Computed values

HSE06 gives PdSnSe3 (C2/m) a calculated band gap Eg of 1.43 eV.

HSE06 gives HfSiSe (hafnium silicon selenide) (P4/nmm) a calculated band gap Eg of 0.00 eV.